With rev-vdW-DF2, we obtain for the band of the Si-O stretch of O bonded to Hf and Si (one mode per cell) at the reacting site before the step O-H* + (O)2Hf(NEtMe)2* → (O)3Hf(NEtMe)* + HNEtMe (earlier: Hf(NEtMe)4 binds at O-H and loses NEtMe as HNEtMe, then the grafted group loses NEtMe as HNEtMe to another O-H) on amorphous SiO2 with 4.1 OH per nm² (1.5 nm² cell) (remark: such values missed their lab check in r2SCAN+rVV10; one small patch, and a learned potential made the glass) a harmonic vibrational frequency of 928 cm-1. With PBEsol, we obtain for the band of the C-H stretch of CH bonded to two C and Ru (4 modes per cell) at the reacting site after the step Si-H* + Ru(EtCp)(dmpd) → Si-Ru(EtCp)* + Hdmpd (dmpd = 2,4-dimethylpentadienyl) on H–Si(100)(2×1) with one Si–H bond per dimer atom (cell area 1.2 nm²) (remark: the product may have lower forms) an intensity-weighted mean harmonic frequency of 3138 cm-1. Calculations on the band of the Si-N stretch of NH2 bonded to Hf and Si (one mode per cell) at the reacting site after the step N-H* + Hf(NEtMe)4 → N-Hf(NEtMe)3* + HNEtMe on β-Si3N4(0001) with 6.0 NH2 and 6.0 NH per nm² (1.5 nm² cell) with rev-vdW-DF2 (remark: such values missed their lab check in r2SCAN+rVV10; the product may have lower forms) yield a harmonic vibrational frequency of 770 cm-1. Calculations on the band of the symmetric Hf-O stretch of O bonded to two Hf (one mode per cell) at the reacting site after the step HfCl3* → HfCl2* + Cl* (earlier: HfCl4 dissociates at its bond to Cl) on bare m-HfO<sub>2</sub>(-111) (cell area 1.3 nm²) with r2SCAN+rVV10 (remark: such values missed their lab check in r2SCAN+rVV10; the product may have lower forms) yield a harmonic vibrational frequency of 498 cm-1.